| Compound | Case | Method | Remark | Electron injection barrier at the electrode from which the polarization points away [eV] | n-type Schottky barrier with polarisation pointing towards the interface [eV] | Hole barrier Φ_h at the interface with negative bound polarization charge [eV] | p-type Schottky barrier with polarisation pointing towards the interface [eV] |
|---|---|---|---|---|---|---|---|
| shorted FeCAP made of (001)-oriented Pca21 Hf₀.₅Zr₀.₅O₂ and (111)-oriented, nitrogen-terminated TiN electrodes | N = 8 cation planes, ordered alloy, strained rock-salt TiN fitted to the film, atomically sharp single-domain model, polarization referenced to cubic fluorite, 1/2 O removed for every outermost cation at the top interface, polarization directed away from the top interface | PBEsol with a finer k-mesh on r2SCAN+rVV10 geometries | the same calculation in HSE06 missed its lab check | 2.18 | 3.93 | 1.93 | 0.19 |